Computed values

SCAN gives GeSn9 [R3m] a calculated bandgap energy of 0.00 eV.
HSE06 gives tetragonal AgHg₂GaS₄ [I4̄2m] (+2% (001) biaxial strain, out-of-plane dimension fixed) a lowest Γ-point phonon frequency excluding acoustic modes (imaginary reported as negative) of 28.70 cm^-1.
PBEsol predicts that BaMg4Ga2Al [P4/mmm] has a mean atomic volume of 24.5 A^3/atom.
GW (G0W0 from r2SCAN) predicts that AlSiCN [P3m1] (at 4 GPa) has a calculated direct gap Eg,dir of 6.029 eV.
DD-r2SCANH predicts that Sc2O2BrI [P4mm] has a calculated bandgap energy of 3.65 eV.
HSE06 predicts that CaPb2TeO6 [C2/m] has a lowest Γ-point phonon frequency excluding acoustic modes (imaginary reported as negative) of -28.17 cm^-1.
PET-OMat-S (machine-learned potential) predicts that monoclinic CoCu₂ [C2/m] (cell parameters taken from IrCu₂) (remark: without LO-TO splitting) has a maximum zone-center phonon frequency (no LO-TO splitting) of 223 cm^-1.
r2SCAN predicts that LaScCuSi2 [I-4m2] has a resistivity ρ at 300 K of 66.8 μΩ·cm.
AM05 predicts that cubic Sr₃MgO [Pm3̄m] has a mean atomic volume of 28.9 A^3/atom.
r2SCAN predicts that orthorhombic ordered Mg₀.₂₅Cd₀.₇₅F₂ [Immm] has a ρ of 5.042 g/cm^3, a ⟨dNN⟩ of 2.085 angstrom, an a of 6.790 angstrom, a lattice constant b of 7.044 angstrom, a c lattice constant of 7.071 angstrom and an average bond length from Mg to its 6 closest atoms of 2.023 angstrom.
r2SCAN+rVV10 gives tetragonal ScSi₂TaO₈ [I4̄] a directional harmonic mean hole mass ⟨1/mh*⟩⁻¹ of 1.493 mₑ.
SG4 predicts that SnGe3Se2Te2 [Cm] has a mean atomic volume of 24.6 A^3/atom.
PBE0-1/3 gives orthorhombic ordered Ga₀.₂₅Al₀.₇₅Sb₀.₇₅As₀.₂₅ [Pmm2] (+1.5% isotropic strain within the (100) plane) a calculated direct gap Eg,dir of 2.271 eV, an energy relative to the unstrained structure of 5.098 meV per atom and a mean biaxial stress (tension positive) of 1.963 GPa.
TASK predicts that cubic Na₂Rh [Fm3̄m] (at 2 GPa) (remark: doubtful: the run may have ended in a false, metastable or unconverged electronic or spin state) has a magnetic moment of 0.00 μ_B/atom.
PET-OMAD-S (machine-learned potential) predicts that tetragonal LiAg₃I₄ [I4̄2m] (+1% isotropic strain within the (001) plane) has an energy relative to the unstrained structure of 0.305 meV per atom and a mean biaxial stress (tension positive) of 0.143 GPa.
HSE06+D3(BJ) gives InGa3Bi4S4 [P1] a directional harmonic mean hole mass ⟨1/mh*⟩⁻¹ of 0.223 mₑ and an alloy formation enthalpy from the C2/m parent compounds InBiS and GaBiS of 1.918 meV per atom.